Computed values

Nb (Fd-3m, #227) by SevenNet-l3i5 (machine-learned potential) => bulk modulus B 190 GPa; vs measured: Nb (Im-3m): bulk modulus 170.2 GPa (298 K, isothermal)
PdCu2Zn2 (R-3m) by PET-OMat-S (machine-learned potential) => bulk modulus B 125 GPa
Li<sub>7</sub>Cu (Fmmm, #69) by DFT-PBEsol => bulk modulus B 20 GPa
MnCr<sub>2</sub>Co<sub>5</sub> (Cmmm, #65) by DFT-PBEsol => bulk modulus B 296 GPa
Co<sub>2</sub>NiCu<sub>3</sub>Sn<sub>2</sub> (Pm, #6) by SevenNet-0 (machine-learned potential) => bulk modulus B 129 GPa
Y<sub>3</sub>TiSn<sub>2</sub>N<sub>2</sub> (P3m1, #156) by DFT-r2SCAN => bulk modulus B 108 GPa
O (Cmcm, #63), started as P-1 by r2SCAN+D3(BJ) => bulk modulus B 16 GPa; vs measured: O2 (γ, Pm-3n): bulk modulus 2.24 GPa (54 K, from elastic constants)
ScInO<sub>3</sub> (R-3, #148) by DFT-PBEsol => bulk modulus B 139 GPa
MgCd<sub>4</sub>STe<sub>4</sub> (I-4m2, #119), on the lattice of MgHg4STe4 by SevenNet-l3i5 (machine-learned potential) => bulk modulus B 34 GPa
Ag2Tl (Cmcm) by DFT-HSE06 => bulk modulus B 50 GPa
Ni<sub>7</sub>Cu<sub>2</sub> (P-62m, #189) by DFT-PBEsol => bulk modulus B 211 GPa
Ni3Sn2Sb (Cmcm) by PET-OMat-S (machine-learned potential) => bulk modulus B 114 GPa
MnRu<sub>2</sub>PtNi<sub>4</sub> (P4/mmm, #123) by SevenNet-0 (machine-learned potential) => bulk modulus B 210 GPa
Y<sub>3</sub>In<sub>5</sub> (Cmmm, #65) by DFT-r2SCAN => bulk modulus B 61 GPa
face-centered cubic Rn, started as fcc by rVV10 => bulk modulus B 7 GPa
SrRh<sub>2</sub>Ga<sub>2</sub> (Fddd, #70) by DFT-PBEsol => bulk modulus B 87 GPa